DFT results

[transition-state theory on r2SCAN+rVV10] bare Ru(0001), reaction Ru(tmm)(CO)3 → C7H5O3Ru* + H* (by C-H scission; Ru(tmm)(CO)3 = tricarbonyl(trimethylenemethane)ruthenium) at a full inhibitor layer of benzoic acid (bound by PhCOOH → C7H5O2* + ½ H2; 1.9 per nm²), 1.57 nm² cell, gas at 10 Pa (remark: not checked against measurements; assumes that the H is carried off; the inhibitors move aside, over an unknown barrier; with estimated vibrations): base-10 logarithm of the per-site net rate in s⁻¹ at 150 °C, assuming no competing reactions = -15.4, base-10 logarithm of the per-site net rate in s⁻¹ at 250 °C, assuming no competing reactions = -12.7, base-10 logarithm of the per-site net rate in s⁻¹ at 350 °C, assuming no competing reactions = -10.8